Computed values

We ran HSE06 on r2SCAN geometries on Te-site Cl in the core of the 30° Te-core Shockley partial in ZnTe (space group F-43m) (b = 1/6⟨112⟩, ξ ∥ ⟨110⟩, slip plane (111), lowest-energy core configuration found, one defect every 17.3 Å along the line) (remark: the same calculation in r2SCAN missed its lab check in Si; includes the potential of a charged line, which depends on the cell) and found that its Eb to the dislocation (q = +1, Eb > 0 attractive) is 1.35 eV.

We ran ωB97X-D3(BJ) on the product complex of the gas-phase protolysis Cu(P(CH3)3)(acac) + HCl → Cu(P(CH3)3)Cl + Hacac (singlet; Hacac: acetylacetone (enol), acac: acetylacetonate) and found that its Cu–O separation for the bond that undergoes scission in the reaction is 3.76 Å, its Mayer bond order of the reaction's scissile Cu–O bond is 0.00, its H–Cl separation for the bond that undergoes scission in the reaction is 5.37 Å, its Mayer bond order of the reaction's scissile H–Cl bond is 0.00, its Cu–Cl separation for the bond created by the reaction is 2.14 Å and its Cu–Cl Mayer BO (bond made in the reaction) is 0.88.

When the entrance-channel complex of the gas-phase InH2Cl + AlH3 → InH3 + AlH2Cl exchange reaction (singlet state) is calculated with PW6B95-D3(BJ)//ωB97X-D3(BJ) (remark: not checked against measurements), the H(298 K) − ΣH(free reactants, 298 K) is -98.0 kJ mol⁻¹.

We ran r2SCAN+rVV10 on the reaction O(surface) + 2 HBr(g) → 2 Br(surface) + H2O(g) on initially bare bixbyite Y2O3(111), after replacing 0.5 O per nm² by 2 Br each (1.94 nm² cell) (remark: not checked against measurements) and found that its integral reaction energy at this coverage, averaged from zero coverage is -4.06 eV.

When the reaction Al(CH3CH(CH2)CH3)3* → Al(CH3CH(CH2)CH3)2* + CH3CH(CH2)CH3* on Al-terminated RuAl(100) precovered with 1.9 acac per nm² (1.61 nm² cell, acac: acetylacetonate) is calculated with optB88-vdW//rev-vdW-DF2 (remark: the same calculation in rev-vdW-DF2 missed its lab check on clean surfaces' barriers; the barrier may be too high, as the path starts above the reactants' lowest state; only an estimate, as no saddle converged), the forward activation barrier from the adsorbed reactant is 1.04 eV.

When an As vacancy near the interface of pseudomorphic In0.5Ga0.5As on InP(001) (6.6 Å into the In0.5Ga0.5As from interface 1, at a site bonded to 2 Ga + 2 In) is calculated with TASK (remark: one site in one model; one charge is only metastable; the defect moves or rebonds away from this site; not converged with the cell's size; the same calculation in HSE06 missed its lab check), the ε(-1/-3) − E_VBM, In0.5Ga0.5As is 1.03 eV and the ε(-2/-3) − E_VBM, In0.5Ga0.5As is 0.94 eV.

When Sb segregant at the Ti-terminated Cu(111)/TiN(111) coincidence interface (0.66 nm² of interface per solute atom, surface cell ratio 4:3, relative rotation 30°, residual TiN strain -2.4% / -2.4%) is calculated with RPBE (remark: the same calculation in r2SCAN missed its lab check; an idealized interface, with no sites tried inside the TiN; the conductor would break within itself first), the change in ideal work of separation per segregant atom, Rice-Wang thermodynamic model, segregant on the TiN fracture surface (negative if embrittling) is -1.84 eV.

When TiSi2 (space group P6_222) (C40-type, sheared along [-12-10] on the (0001) plane, remaining stresses relaxed to zero) is calculated with RPBE (remark: the same calculation in r2SCAN missed its lab check; in r2SCAN an instability sets in before the peak), the τ_ideal (true shear stress, first peak) is 15.1 GPa.

When B on Ga's site next to Sn on Ga's site in wurtzite GaN (space group P63mc) (charge +1, atom: Sn with 4 N at 2.04 to 2.08 Å, part of the defect) is calculated with r2SCAN ΔSCF (remark: such values missed their lab check, which had only other elements), the Sn 3d XPS chemical shift vs. Sn on the Ga site (q = +1) is 0.00 eV, the initial-state contribution to the Sn 3d core-level shift relative to substitutional Sn on the Ga site in charge state +1 is 0.02 eV and the Sn 3d XPS shift due to final-state effects (referenced to tin substituting for gallium in the +1 charge state) is -0.02 eV.

When the third transition state in the aqueous oxidation of the Ga-As bond of Ga(OH)2(H2O)-AsH2 (a cluster model of GaAs) by HO2⁻ (3 further explicit waters, etchant at 1 mol/L, multistep oxidation; at this point: Ga-O forms) is calculated with B3LYP-D4/C-PCM, the Ga(central)–As(leaving) bond length is 2.545 Å, the imaginary frequency magnitude is 84 cm^-1, the interatomic distance r(Ga-O) for the developing bond is 2.654 Å and the bond angle between the attacking and departing groups is 178 deg.

We ran DFT (r2SCAN) on an O atom (bonded to 1 In and 2 Ga; 2.29 Å from the defect) at interstitial H (charge -1; as H on metal; nearest metals In at 1.8 Å, Ga at 1.9 Å, Ga at 2.3 Å, In at 2.6 Å and Ga at 3.7 Å) in a-In–Ga–Zn–O with cation ratio In:Ga:Zn = 3:2:1 (remark: not checked against measurements; a learned potential made the glass; usually not the lowest form at this charge; includes a lasting rearrangement of the glass; without the cell's charged background, about 0.2 eV higher per unit of positive charge; with the core hole its sign may differ) and found that its initial-state contribution to the O 1s binding energy shift from the average over O atoms in the defect-free film is 0.49 eV and its O 1s binding energy shift in the initial-state approximation, relative to the same atom without the defect is -0.14 eV.

We ran hybrid DFT (HSE06) on a •N≡Si2Ga dangling bond with an added F, near the interface of Si3N4 on polar-face Al0.25Ga0.75N (d = 1.1 Å into a-Si3N4 from the metal-polar (0001) Al0.25Ga0.75N interface (#1)) (remark: one site in one model; a lower structure may be missing; the passivant doesn't stay bonded at the defect; the defect moves or rebonds away from this site; this method missed its lab check) and found that its ε(-1/-2) − E_VBM, Al0.25Ga0.75N is 2.40 eV.